At the r2SCAN level, TbPdGe in Pnma shows a mass per unit volume of 9.58 g/cm³, a decomposition energy ΔEd (compound minus competing phases) of 21 meV atom⁻¹ and a density of states at the Fermi level of 0.47 per eV per atom.
At the r2SCAN+rVV10 level, Ta2Mo3Si in P63/mmc shows a mass per unit volume of 11.65 g/cm³, a decomposition energy ΔEd (compound minus competing phases) of 151 meV atom⁻¹, a cohesive energy Ec of 6.81 eV atom⁻¹ and a density of states at the Fermi level of 0.40 per eV per atom.